{"compound": "baddeleyite-type HfO₂", "system": "La_Hf–Nb_Hf complex, charge -1, spin 1/2, about C1 symmetry, nucleus: O with 1 Nb at 2.04 Å and 2 Hf at 2.07 to 2.12 Å, 2.04 Å from the atom with the most spin", "method": "r2SCAN on HSE06 geometries", "remark": "in a test radical the isotropic part was over 25% off the all-electron value", "a_iso(¹⁷O) [MHz]": -0.63, "¹⁷O anisotropic hfi parameter (A∥ − a)/2 [MHz]": -3.68}
{"compound": "m-ZrO₂", "system": "Hf_Zr–Oᵢ complex, charge +1, spin 1/2, about C1 symmetry, nucleus: O with 1 O at 1.37 Å, 2 Zr at 2.19 to 2.30 Å and 1 Hf at 2.36 Å, 1.37 Å from the atom with the most spin", "method": "HSE", "remark": "this charge is never the stable one", "a_iso(¹⁷O) [MHz]": -19.6, "¹⁷O anisotropic hfi parameter (A∥ − a)/2 [MHz]": -33.0, "CQ(¹⁷O) [MHz]": -15.6, "η_EFG": 0.29, "∫(ρ↑ − ρ↓) dV over the atom's Voronoi cell [electrons]": 0.163, "net s-electron spin within the atom's projector augmented-wave sphere [electrons]": 0.003}